1. non-crystalline Ta2O5, reaction Ta-O + H2S → Ta-SH + H-O of one molecule with one Ta-O bond, at one 1.84 Å bond picked for a low transition state, with the attacked Ta bonded to 6 O, and the leaving O to 2 Ta at an angle of 141° to the bond: transition-state theory on r2SCAN+rVV10 (remark: not checked against measurements; a learned potential made the glass; other bonds change too; may be several orders of magnitude too high; the search is unsure in glasses with a metal; includes the molecule's move from another atom, where it may react more easily; the attacked bond doesn't fully break; a higher saddle may lie on the way; no tunnelling or back reaction) log10 of the rate constant in s⁻¹ (once the molecule is beside the bond, 25 °C) -0.4
2. diamond (C), point defect Co_C, charge -2, spin 3/2, about Td symmetry, nucleus: C with 4 C at 1.54 to 1.56 Å, 2.95 Å from the atom with the most spin, mean of 12 alike: r2SCAN on HSE06 geometries net spin on the atom (in its Voronoi cell) 0.011 electrons